Calculations on polar orthorhombic (Pca21) ZrO₂ with Mg on 6.25% of the cation sites and W on 6.25% of the cation sites (zero stress, single Zr₂₈Mg₂W₂O₆₄ SQS, single domain, axis 1 ∥ long axis, axis 3 ∥ P (fluorite reference)) with PBEsol (remark: not checked against measurements) yield an elastic constant C11 of 322 GPa, an elastic constant C22 of 354 GPa, an elastic constant C33 of 349 GPa, an elastic constant C23 of 117 GPa, an elastic constant C13 of 95 GPa and an elastic constant C12 of 126 GPa.

With HSE06 on r²SCAN geometries, we obtain for an O atom (bonded to 3 Ga; 3.76 Å from the defect) at interstitial H (charge +1; as a hydroxyl; nearest metals Ga at 2.4 Å, Ga at 2.5 Å, Ga at 2.5 Å, Ga at 2.6 Å and In at 3.2 Å) in amorphous In-Ga oxide (In:Ga = 1:1) (remark: such values missed their lab check; a learned potential made the glass) a quadrupole coupling C_Q of ¹⁷O of 5.12 MHz.